Calculated properties

r2SCAN+rVV10 predicts that Zr(NEtMe)4 adsorbed on bare Cu(111) (coverage 0.67 per nm², intact) has a shortest bond from adsorbate Zr to surface Cu of 3.08 angstrom, a shortest bond from adsorbate N to surface Cu of 2.17 angstrom, a maximum change in Zr–N bond length upon adsorption of 0.107 angstrom, a maximum change in C–N bond length upon adsorption of 0.024 angstrom and a maximum change in C–H bond length upon adsorption of -0.011 angstrom.